First-principles data

SiH2Cl2 adsorbed on AlN(10-10) with one NH2 on each top Al and one H on each top N, coverage 1.08 per nm², intact by r2SCAN+rVV10 (remark: partly dissociated, with a bond stretched by over 18%) -> d_min(Si_ads-N_surf) 1.92 Å, d_min(H···Cl) for N-H···Cl hydrogen bonds donated by the surface 2.30 Å, largest change in Si–Cl bond distance upon adsorption 0.396 Å, largest change in Si–H bond distance upon adsorption -0.005 Å